Simulation summary

According to GGA-PBEsol, substitutional molybdenum on the silicon site in Si2Ta (space group P3212, #153) (1-in-18 replacement) has a substitution energy of 2.39 eV.

According to PET-OMat-S (machine-learned potential), substitutional carbon on the germanium site (next to 4 Si) in ordered Sn0.25Si0.25Ge0.5 (space group P-4m2, #115) (1-in-16 replacement) has a substitution energy of 1.94 eV.

According to r2SCAN+rVV10, substitutional gallium on the tin site (8-fold site) in Hf5Sn4 (space group P63/mcm, #193) (1-in-16 replacement) has a substitution energy of -0.81 eV.

At the rVV10 level, substitutional rhodium on the selenium site (site 1 of 3) in HfSe3 (space group P21/m, #11) (1-in-24 replacement) shows a substitution energy of 1.54 eV.

At the GGA-PBEsol level, a substitutional indium dopant in face-centered cubic Ag (1-in-27 replacement) shows a substitution energy of -0.19 eV.

According to optPBE-vdW, Pt substituting for Pd (next to 6 Au and 6 Pd) in Pd5Au6 (space group C2/m) (1 in 15) (remark: doubtful: it includes the strain energy of another functional's geometry) has a substitution energy of 0.13 eV.

According to GGA-PBEsol, Te substituting for S (next to 2 S) in KTlS3 (space group Cc) (1 in 18) has a substitution energy of 0.06 eV.

At the GGA-PBEsol level, substitutional arsenic on the selenium site (site 6 of 7) in ordered W0.75Mo0.25S0.25Se1.75 (space group Pm, #6) (1-in-14 replacement) (remark: doubtful: it includes the strain energy of another functional's geometry) shows a substitution energy of 1.52 eV.